Simulation summary

HSE06 run on BaCu₂GeSe₂S₂ in P3₁21 finished: formation enthalpy = -0.92 eV/atom
r2SCAN+rVV10 run on Pt3Rh6Se16 in P2/m, (001) surface finished: specific surface energy = 0.45 J/m²
r2SCAN run on cesium lutetium oxide CsLuO₂ in P6₃/mmc finished: mean atomic volume = 17.7 Å^3/atom
r2SCAN run on ordered NiSe₀.₅S₀.₅ in R3m finished: density = 6.35 g/cm³, signed distance to the hull of all other phases (positive above) = 30 meV per atom, cohesive energy = 4.08 eV/atom, density of states at the Fermi level = 0.37 per eV per atom
r2SCAN run on CuZn23O24 in Cmmm, (021) surface finished: specific surface energy = 1.01 J/m²
r2SCAN run on ZrOsB in P-62m, (20-21) surface finished: WF = 4.07 eV
r2SCAN run on palladium bismuth arsenide Pd₆BiAs₂ in P-62m finished: density = 11.03 g/cm³, signed distance to the hull of all other phases (positive above) = 105 meV per atom, cohesive energy = 3.88 eV/atom, density of states at the Fermi level = 0.66 per eV per atom
r2SCAN+rVV10 run on Ca3SiO4(O2) in C2/c, (211) surface (remark: about 0.4 eV less on a face of like energy) finished: ionization potential (semilocal DFT) = 4.76 eV, CBM depth below vacuum (semi-local functional) = 0.16 eV
r2SCAN run on EuCoP in P63/mmc finished: formation enthalpy = -0.86 eV/atom
r2SCAN run on LiTa₃Os₄ intermetallic in R-3m finished: modulus of elasticity in shear = 136 GPa, tensile modulus = 350 GPa
r2SCAN run on lanthanum rhodium silicide LaRhSi in P4/nmm finished: mean atomic volume = 22.0 Å^3/atom
HSE06 run on NaYB₄C₄ in I422 finished: calculated direct gap E_g^dir = 1.29 eV, calculated band-gap energy (incl. SOC) = 0.64 eV, density = 3.34 g/cm³, signed distance to the hull of all other phases (positive above) = 102 meV per atom
r2SCAN run on iridium platinum silicide IrPt₃Si₂ in I-42d, (1 0 1) surface finished: specific surface energy = 2.10 J/m²
r2SCAN run on hafnium tantalum carbide Hf₃Ta₂C₅ in R-3m, (10-110) surface finished: DFT-r2SCAN adsorption energy of atomic hydrogen = -0.24 eV
r2SCAN run on Au2Ge3Si2 in Pmma finished: mean atomic volume = 20.8 Å^3/atom
r2SCAN run on LaNiIn intermetallic in P-62m finished: modulus of elasticity in shear = 26 GPa, tensile modulus = 69 GPa